First-principles data

At the HSE12s level, a (11-20) slab of ZrSrPI (R3m) (film 6.0 angstroms in thickness) (remark: doubtful: this k-mesh is coarse for a metal) shows a work function of 2.3 eV.
At the DFT-HSE06 level, a (11-20) slab of NiPtO₂ (R-3m) (film 8.5 angstroms in thickness) (remark: not the ground state; doubtful) shows a work function of 4.9 eV.
According to vdW-DF, the (11-20) surface of Na2TaVSe4 (P-6m2) (6.9 Å film) has a work function of 3.6 eV.
At the DFT-HSE06 level, a (100)-oriented slab of SnCo₂Zr₂ (approximately 11 Å thick, indexed in the ordered unit cell, with Ir on the outermost Co sites) shows a work function of 3.4 eV.
At the N12 level, a (10-10) slab of Ga₄NiPd₂Ca (R-3m) (film 6.0 angstroms in thickness) shows a work function of 3.8 eV.
According to DFT-r2SCAN, the (100) surface of Mn2Hg5 (P4/mbm) (9.7 Å film) has a work function of 4.1 eV.
At the TM level, a (10-11) slab of Pd₂ScMg₂ (P-3m1) (film 12.7 angstroms in thickness) shows a work function of 3.7 eV.
At the DFT-r2SCAN level, a (11-20) slab of ZnAuLa₂Si₂ (P-6m2) (film 6.4 angstroms in thickness) shows a work function of 3.7 eV.
At the DFT-HSE06 level, a (001)-oriented slab of PdSr₂ (thickness ~10 Å, La replacing the outermost Sr atoms) (remark: doubtful: this k-mesh is coarse for a metal) shows a work function of 2.5 eV.
According to DFT-HSE06, a (11-20) slab of ordered Mg₂IrGe₀.₅Si₀.₅ (P-6m2) (film 6.3 angstroms in thickness) has a work function of 4.1 eV.
According to DFT-r2SCAN, a (100) slab of Zn₂Mg₂Sr (I4/mmm) (film 11.0 angstroms in thickness) has a work function of 3.3 eV.
According to DFT-PBEsol, the (110) surface of Sc5IrZn4 (P4/mmm) (9.3 Å film) has a work function of 3.8 eV.
At the DFT-r2SCAN level, a (100) slab of Al₂AgZr₂ (P4/mbm) (film 9.9 angstroms in thickness) shows a work function of 3.8 eV.
At the r²SCAN+SOC level, the (010) surface of BaAg2AlSe4 (I222) (10.7 Å film) shows a work function of 5.8 eV.
At the v2-sregTM level, a (110) slab of Sn₅Te₆ (C2/m) (film 18.6 angstroms in thickness) shows a work function of 4.7 eV.
According to DFT-PBEsol, a (010) slab of ordered Ta₀.₅Nb₀.₅Co (P2₁/m) (film 3.9 angstroms in thickness) has a work function of 4.6 eV.